Calculations on charge-compensated Gd/Sc co-doped polar orthorhombic Hf0.5Zr0.5O2 (Pca2_1) with Gd on 3.12% and Sc on 3.12% of cation sites and vacancies on 1.56% of O sites (all stresses relaxed to zero, one SQS model Hf15Zr15GdScO63, homogeneous (not domain-wall) switching with polar and spacer layers swapped) with r²SCAN+rVV10 (remark: this method missed its lab check; another path to the same state is lower; real films switch at far lower fields) yield an intrinsic E_c from the steepest slope of the path (forward) of 16.2 MV/cm and an E_c,int from the path's maximum slope, backward direction of 13.4 MV/cm.